Q: What does HSE06 give for In4S2Te3Se (P1) (+2% biaxial strain in the (010) plane)?
A: The longest Te bond length in the first coordination shell is 2.856 Å and the strain component in the direction normal to (010) is -1.425 %.

Task: estimate the N12 result for Sr3Sc2O5Se (P4/mmm, No. 123) (remark: without LO-TO splitting).
Answer: ω_max(Γ) 739 cm-1

Q: What does Tersoff (force field) give for wurtzite zinc(II) oxide (+2.25% shear strain between [0001] and [1-100])?
A: The energy difference ΔE with respect to the unstrained lattice is 0.800 meV/atom and the τ is 0.933 GPa.

Task: estimate the PET-OMat-S (machine-learned potential) result for SrPdCd4 (P-6m2, No. 187).
Answer: mean atomic volume 24.4 Å³/atom

Task: estimate the r2SCAN result for B19 TiPt (Pmma, No. 51) (+1.12% shear strain between [100] and [010]).
Answer: mean distance to the closest neighbouring atom 2.727 Å, minimum first-shell distance around Ti 2.727 Å and longest Ti bond length in the first coordination shell 3.001 Å

Q: What does PBEsol give for ordered NaIn0.5Ga0.5Te2 (I-42m, No. 121)?
A: The enthalpy of formation is -0.49 eV atom⁻¹.

Task: estimate the HSE06 result for niobium monoxide (Pm-3m, No. 221) (+1% uniaxial strain along [111], other dimensions held).
Answer: electronic density of states near the Fermi level (within about 0.2 eV) 0.232 states/eV per atom, energy difference ΔE with respect to the unstrained lattice 1.655 meV/atom and axial stress under uniaxial loading (tensile positive) 4.413 GPa

Task: estimate the r2SCAN result for Na2AgCuTe2 (P-6m2, No. 187).
Answer: enthalpy of formation -0.59 eV atom⁻¹